Computed values

[r2SCAN+rVV10] Rb3GaSe3 (C2/m): distance between the nearest gallium and selenium atoms = 2.37 Å, distance between the nearest rubidium and selenium atoms = 3.29 Å